Calculated properties

formula & symmetry & system & theory & remark & result \\
\hline
CsMg4PAs2 & P4/mmm & at 1.5 GPa & MACE-MPA-0 (machine-learned potential) & without LO-TO splitting & highest optical phonon frequency at Γ 290 cm⁻¹ \\
ScGe$_2$TaO$_6$ & Amm2 & - & RS-DDH & - & calculated direct band gap 4.729 eV \\
CSi$_2$Ge$_2$ & Cm & - & HSE06 & - & calculated band gap 0.00 eV \\
Zr2AgSi & P4/mmm & - & PBEsol & - & DOS within ~0.2 eV of E$_F$ 0.732 states/eV per atom; mean Fermi speed 3.948 10⁵ m/s; c$_{11}$ 173.1 GPa; c$_{12}$ 96.58 GPa; c$_{13}$ 94.26 GPa; c$_{33}$ 201.6 GPa \\
TaTiWMo & F$\bar{4}$3m & - & PET-OMat-S (machine-learned potential) & - & Voigt–Reuss–Hill shear modulus 30.05 GPa; polycrystalline Young's modulus (Hill) 85.82 GPa; c$_{11}$ 265.4 GPa; c$_{12}$ 164.3 GPa; c$_{44}$ 20.93 GPa; Hill-averaged Poisson ratio 0.428 \\
KRb2TlCl6 & R-3, No. 148 & - & HISS & without LO-TO splitting & highest optical phonon frequency at Γ 272 cm⁻¹ \\
Zn6SnO8 & Fm-3m & - & LDA+U & - & electron effective mass m* 0.21 m_0 \\
Sr$_2$CdO$_3$ & I4/mmm & at a pressure of 4 GPa & EV93 & - & calculated band gap 2.09 eV \\
KNaAsH & P3m1 & - & PBEsol & - & electron effective mass m* 0.20 m_0 \\
ordered Al$_{0.5}$Ga$_{0.5}$P$_{0.5}$As$_{0.25}$Sb$_{0.25}$ & Pmm2 & - & SCAN & - & enthalpy of mixing ΔH$_{mix}$ from the Pmm2 end members Ga$_4$P$_2$AsSb and Al$_4$P$_2$AsSb 3.869 meV atom⁻¹ \\
rock-salt AlP & Fm-3m & - & PET-OMat-S (machine-learned potential) & - & largest normal-mode wavenumber at the simulation cell's Brillouin-zone center 334.1 cm⁻¹ \\
Ir$_6$Zn$_3$Al$_2$Ga & Immm & - & PBEsol & - & wavenumber of the lowest-lying optical phonon at the Brillouin zone centre (negative if imaginary) 81.57 cm⁻¹ \\